| formula | symmetry | system | functional | remark | result | experiment |
|---|---|---|---|---|---|---|
| lautite (CuAsS) | Pnma, orthorhombic | Cl on the S site, 1 in 8 | r2SCAN | - | lattice constant a 11.50 Å; lattice constant b 3.741 Å; lattice constant c 5.472 Å; mean distance from the doped site to its 4 nearest neighbours 2.545 Å; change in volume per atom 1.798 % | - |
| wurtzite cadmium selenide | - | (10-10) face, 3.7 Å film | HSE06@PBE | - | calculated smallest direct gap 2.525 eV | bulk CdSe (hexagonal, P63mc): band gap = 1.7 eV |
| Pd3Ge4 | R-3m, rhombohedral | (11-20) face, 7.9 Å film | HSE06 | - | work function 4.65 eV | - |
| pentamagnesium digallide | C2/c, monoclinic | (001) face, 11.3 Å film | HSE06 | - | calculated band gap 0.00 eV | - |
| Mn8N | - | slab model of the (111) surface, about 8 Å thick, with Fe for the outermost Mn | HSE06 | - | density of states within about 0.2 eV of the Fermi level 0.288 states/eV per atom; spin polarisation near the Fermi level -47.17 %; largest spin moment on one atom 3.556 μB | - |
| BaPdGe | P2_13, cubic | (001) face, 10.1 Å film | WC | - | density of states within about 0.2 eV of the Fermi level 0.625 states/eV per atom | - |
| Fe4Rh5Zn | P4/mmm, tetragonal | - | PBEsol | - | net moment 1.72 μB/atom | - |
| Au3Cu7Ga4 | P-1, triclinic | - | r2SCAN+SOC | - | density of states within about 0.4 eV of the Fermi level 0.286 states/eV per atom | - |
| Mg2TaN3 | C2/c | - | BLYP | - | calculated smallest direct gap 2.457 eV | - |
| V2Mo | I4/mmm | (110) surface, 12.8 Å film | r2SCAN | - | mean distance to the nearest neighbour 2.555 Å; distance between the film's outermost nuclei 10.75 Å; shortest distance between two atoms 2.491 Å | - |
| Hf5Co4Pd | P4/mmm, tetragonal | neutral vacancy on the Hf sublattice (site 3 of 3), 40-atom cell, from the pure elements | r2SCAN+rVV10 | doubtful: it includes the strain energy of another functional's geometry | defect formation energy 2.75 eV | - |
| TaVO5 | P4/n | Mo substituting for Ta, 1 in 4 | PBEsol | doubtful: the moment doesn't fit the electron count, so bands are partly filled on this k-mesh | net spin moment of the cell 0.778 μB; largest spin moment on one atom 0.219 μB | - |
| Ta2Mo | I4/mmm, tetragonal | (110) face, 4.5 Å film | LDA | doubtful | density of states within about 0.2 eV of the Fermi level 1.318 states/eV per atom | - |
| Y2FeRu3As2P2 | C2, monoclinic | - | r2SCAN | - | density 7.734 g/cm³; mean distance to the nearest neighbour 2.446 Å; lattice constant a 5.714 Å; lattice constant b 9.854 Å; lattice constant c 5.710 Å; β of the conventional cell 90.03 ° | - |
| BaIrGa2 | R-3m, rhombohedral | (11-20) face, 8.6 Å film | LDA | - | density of states within about 0.2 eV of the Fermi level 0.769 states/eV per atom | - |
| Ca2Pt2In | C2/c | (010) surface, 11.3 Å film | r2SCAN | - | mean distance to the nearest neighbour 2.745 Å; distance between the film's outermost nuclei 10.22 Å; shortest distance between two atoms 2.601 Å | - |